Computed values

According to GGA-PBE, LiAgNb2O6 in R3 (+3.6% biaxial strain in the (0001) plane, other dimensions held) has an average nearest-neighbor distance of 1.987 Å, a min. O–1NN distance of 1.900 Å and a largest O–ligand distance in the first coordination shell of 1.919 Å. At the PBE+D3(BJ) level, 1T-stannic selenide (-1.5% biaxial strain in the (0001) plane, other dimensions held) shows an average nearest-neighbor distance of 2.714 Å, a min. Sn–1NN distance of 2.714 Å and a largest Sn–ligand distance in the first coordination shell of 2.714 Å. According to r²SCAN, Si4Ge3C in P-43m (+3% biaxial strain in the (001) plane, other dimensions held) has an average nearest-neighbor distance of 2.197 Å, a min. C–1NN distance of 2.070 Å and a largest C–ligand distance in the first coordination shell of 2.070 Å. According to GGA-PBE, HfZr4N5 in R-3m (+2% biaxial strain in the (0001) plane, other dimensions held) has an average nearest-neighbor distance of 2.310 Å, a min. Zr–1NN distance of 2.317 Å and a largest Zr–ligand distance in the first coordination shell of 2.362 Å.